Task: estimate the r²SCAN+rVV10 result for the band of the antisymmetric Si-Cl stretch of Cl bonded to Si (3 modes per cell) at the reacting site after the step O-H* + Si2Cl6 → O-Si(SiCl3)Cl2* + HCl (SiCl3 = trichlorosilyl) on amorphous SiO2 with 4.1 OH per nm² (1.5 nm² cell) (remark: such values missed their lab check in r2SCAN+rVV10; one small patch, and a learned potential made the glass; the product may have lower forms).
Answer: intensity-weighted band centre (harmonic) 595 cm-1 and harmonic vibrational frequency upon H-to-D isotopic substitution 594 cm-1

Task: estimate the PBEsol at r²SCAN's lattice result for the N-Bi pair (N_i–Bi_Si) in c-Si (charge +2, Cs symmetry, local vibrational mode: the 2nd highest of 3).
Answer: vibrational wavenumber in the harmonic approximation using a cell with 64 sites and a single k point 830 cm-1